First-principles data

Formula; Symmetry; Theory; Remark; Result
GaFe8; C2/m; r2SCAN meta-GGA; -; "maximum local magnetic moment 2.77 Bohr magnetons; magnetic polarization J 2.25 T; abs(P(EF)) 20 %; energetic preference for ferromagnetism over the lowest-lying alternative ordering 91 meV per magnetic atom"
Mn4(OH)9F7·H2O; P1; r2SCAN+rVV10; the magnetic order is undecided; "maximum local magnetic moment 2.40 Bohr magnetons; magnetic polarization J 0.46 T; energetic preference for ferromagnetism over the lowest-lying alternative ordering -1 meV per magnetic atom"
Al8Rh9Mo63; P4/mmm; r2SCAN meta-GGA; -; "maximum local magnetic moment 1.29 Bohr magnetons; abs(P(EF)) 5 %"
V40Rb2Sb11Se4Br2; Imm2; r2SCAN+rVV10; the magnetic order is undecided; "maximum local magnetic moment 0.87 Bohr magnetons; magnetic polarization J 0.02 T; abs(P(EF)) 12 %; energetic preference for ferromagnetism over the lowest-lying alternative ordering 0.0 meV per magnetic atom"
Ba12Mn23BeP24; I222; r2SCANh; the magnetic order is undecided; "maximum local magnetic moment 4.00 Bohr magnetons; magnetic polarization J 0.04 T"
Ag12RuO16P3; F222; r2SCAN meta-GGA; -; "maximum local magnetic moment 1.23 Bohr magnetons; magnetic polarization J 0.08 T"
FeSi2; P4/mmm; r2SCAN meta-GGA; the magnetic order is undecided; "maximum local magnetic moment 0.18 Bohr magnetons; magnetic polarization J 0.05 T; abs(P(EF)) 73 %; energetic preference for ferromagnetism over the lowest-lying alternative ordering -0.2 meV per magnetic atom"
TaMn7Si8; R3; r2SCAN meta-GGA; the magnetic order is undecided; "maximum local magnetic moment 2.55 Bohr magnetons; magnetic polarization J 0.00 T; abs(P(EF)) 0.00 %; energetic preference for ferromagnetism over the lowest-lying alternative ordering -2 meV per magnetic atom"
SnAgF6; P-1; r2SCAN+rVV10; -; "maximum local magnetic moment 0.62 Bohr magnetons; magnetic polarization J 0.00 T; energetic preference for ferromagnetism over the lowest-lying alternative ordering -2 meV per magnetic atom"
Hg2MnHf; P4/nmm; r2SCAN meta-GGA; -; "maximum local magnetic moment 4.24 Bohr magnetons; magnetic polarization J 0.00 T; abs(P(EF)) 0.00 %; energetic preference for ferromagnetism over the lowest-lying alternative ordering -6 meV per magnetic atom"
AlFe3Sb; I4/m; r2SCAN meta-GGA; -; "maximum local magnetic moment 2.69 Bohr magnetons; magnetic polarization J 1.08 T; abs(P(EF)) 22 %; energetic preference for ferromagnetism over the lowest-lying alternative ordering 65 meV per magnetic atom"
Ni7Si; P4332; r2SCAN meta-GGA; -; "maximum local magnetic moment 0.61 Bohr magnetons; magnetic polarization J 0.45 T; abs(P(EF)) 67 %; energetic preference for ferromagnetism over the lowest-lying alternative ordering 8 meV per magnetic atom"
NiV11O18; P1; r2SCAN meta-GGA; the magnetic order is undecided; "maximum local magnetic moment 1.51 Bohr magnetons; magnetic polarization J 0.74 T; abs(P(EF)) 100 %; energetic preference for ferromagnetism over the lowest-lying alternative ordering -18 meV per magnetic atom"
NiCuTeSe3O10; P1; r2SCAN+U+rVV10; -; "maximum local magnetic moment 1.70 Bohr magnetons; magnetic polarization J 0.00 T; energetic preference for ferromagnetism over the lowest-lying alternative ordering -6 meV per magnetic atom"
LaCo3Ni2; P6/mmm; r2SCAN meta-GGA; the magnetic order is undecided; "maximum local magnetic moment 1.80 Bohr magnetons; magnetic polarization J 0.69 T; abs(P(EF)) 65 %; energetic preference for ferromagnetism over the lowest-lying alternative ordering 1 meV per magnetic atom"
Ni7O8; Cmmm; HSE06 hybrid DFT; -; "maximum local magnetic moment 1.68 Bohr magnetons; magnetic polarization J 0.00 T; energetic preference for ferromagnetism over the lowest-lying alternative ordering -86 meV per magnetic atom"